Simulation summary

At the hybrid DFT (HSE06) level, V_O+NH near the interface of amorphous HfO2 on amorphous In2O3 (distance from interface 1 into the amorphous HfO2: 2.0 Å) (remark: one site in one model; one charge is only metastable; the passivant doesn't stay bonded at the defect; includes a wider rearrangement of the stack; this method missed its lab check) shows a (+2/+1) charge transition level above the VBM of amorphous In2O3 of 2.39 eV.